Task: estimate the r2SCAN+rVV10 result for an O atom (bonded to C, and to Hf of the surface; O-C 1.27 Å, O-surface Hf 2.20 Å) of intact adsorbed CoCp(CO)2 on hydroxylated ($\bar{1}$11) face of monoclinic-phase HfO$_{2}$ bearing 2.3 terminal and 2.3 bridging OH groups per square nanometer (coverage 0.76 per nm²) (remark: a bond of the surface opens).
Answer: z − z(top heavy atom of the adsorbate-free surface) -0.1 angstrom